DFT results

* AlN(0001), with three F for every four top Al atoms, surface Al atom (bonded to 3 N, and to Cl of the adsorbate; 1.7 Å below the adsorbate-free surface's top heavy atom) beside reacted AlMe2Cl (split into C2H6Al (on Al and F) and Cl (on Al)), coverage 1.00 per nm²: r2SCAN ΔSCF on r2SCAN+rVV10 geometries (remark: its lab check passed, but had no case like this; the slab has an unscreened polarization field; other products may be lower) Al 2p3/2 final-state shift vs. the substrate line 0.14 eV
* gas-phase dissociative ionization e⁻ + GeCl2(OtBu) → GeCl(OtBu) + Cl⁺ + 2 e⁻: B2GP-PLYP-D3(BJ)//ωB97X-D3(BJ) (remark: not checked against measurements) thermodynamic threshold (T = 0 K) 14.75 eV
* a-HfO2 (6.7 OH/nm²), reaction [C4H9S]* + Ru(tmm)(CO)3 → [C4H9S]Ru(tmm)(CO)2* + CO (Ru(tmm)(CO)3 = tricarbonyl(trimethylenemethane)ruthenium) at a full inhibitor layer of butanethiol (bound by BuSH + OH* → C4H9S* + H2O; 3.3 per nm²), 1.19 nm² cell: r2SCAN+rVV10 (remark: not checked against measurements; an unconfirmed saddle; one patch of a glass that a learned potential made) transition-state energy relative to the separated reactants 1.00 eV, surface reaction barrier starting from the adsorbed state 1.70 eV
* Si(NH2)⁻ + F dissociation channel of electron attachment to an isolated SiF(NH2) molecule: CCSD(T)//ωB97X-D3(BJ) (remark: not checked against measurements; a ground state's spin is unsure) thermodynamic threshold (T = 0 K) 6.30 eV
* a-TiO2 (4.1 OH/nm²), MoO2Cl2 adsorbed on a full inhibitor layer of (dimethylamino)trimethylsilane (bound by SiMe3(NMe2) + H* → SiC3H9* + C2H7N; 3.4 per nm²), less one molecule per cell,, 1.46 nm² cell: ωB97M-V//r2SCAN+rVV10 (remark: not checked against measurements; one patch of a glass that a learned potential made) molecular adsorption energy (negative if bound) -0.91 eV
* InGaZnO4 (amorphous, low density, 5.53 g/cm³), O atom (bonded to 2 In and 1 Ga; 3.34 Å from the defect) at an O vacancy (charge 0; the missing O was bonded to 1 In and 2 Ga; nearest metals Ga at 1.6 Å, In at 1.7 Å, Ga at 2.5 Å, Zn at 3.0 Å and Ga at 3.5 Å): r²SCAN (remark: such values missed their lab check; a learned potential made the glass) NQCC C_Q for ¹⁷O 4.62 MHz, quadrupolar asymmetry 0.66
* bare Cu(111), surface Cu atom (bonded to 9 Cu, and to C of the adsorbate; 0.1 Å above the adsorbate-free surface's top heavy atom; one of 3 alike) beside reacted Fe(CO)5 (split into C4FeO4 (on Cu) and CO (on Cu)), coverage 1.14 per nm²: r2SCAN+rVV10 (remark: other products may be lower) min. Cu-Cu bond distance 2.50 Å, longest Cu–Cu bond 2.56 Å, Cu(surface)-C(adsorbate) bond distance 2.02 Å
* polar Pca2₁ phase of HfO2 with 6.25 cat.% Si, (111) film at +1% biaxial strain, one quasi-random Hf30Si2O64 cell, uniform polarization reversal with the polar and spacer layers swapping roles: PBEsol (remark: not checked against measurements) polarization switching barrier 30.7 meV per formula unit, E_reversed − E_initial (dopants fixed in place) 0.0 meV per formula unit, ferroelectric polarization Ps along c, half of the total reversal 2P_s 38.5 μC/cm2